Sn5Se9 [No. 166]
functional: r2SCAN+rVV10
volume per atom: 27.3 Å3/atom

RhZr2Te6 [No. 166]
functional: r2SCAN meta-GGA
volume per atom: 30.4 Å3/atom

Ti9W2O24(001) slab [No. 12], on: anion
functional: r2SCAN+U
adsorption energy of atomic hydrogen on a surface anion: -0.26 eV

Hf3ZrTi5 [No. 189]
functional: r2SCAN meta-GGA
formation enthalpy: 0.00 eV atom⁻¹

Al2PBr3 [No. 122], Si_P defect
functional: the study of a defect (r2SCAN, along one configuration coordinate)
defect emission linewidth (FWHM) at room temperature: 0.45 eV
HR factor of the defect: 17.5

LiTl3Ag2Mg2Hg2S10 [No. 21]
functional: r2SCAN meta-GGA
mass per unit volume: 5.39 g/cm3
energy relative to competing phases: 23 meV per atom
atomisation energy per atom: 2.98 eV atom⁻¹

BiInSn6Te8 [No. 131]
functional: r2SCAN meta-GGA
volume per atom: 32.4 Å3/atom

Li3Ti3Mo4Si4N16 [No. 10]
functional: r2SCAN meta-GGA
G: 86 GPa
modulus of elasticity in tension: 208 GPa